Q: What does r2SCAN+U give for YbU(BO3)2 in No. 148?
A: The volume is 13 Å³/atom.

Q: What does r2SCAN shifted to the HSE06 gap + spin-orbit coupling give for Sr6Bi2AsN in No. 14?
A: The refractive index at long wavelengths is 3.06, the electronic permittivity is 9.36, the refractive index at 589 nm is 3.69, the birefringence at long wavelengths is 0.069, the birefringence at 589 nm is 0.095 and the onset of direct absorption at 1 per μm is 0.79 eV.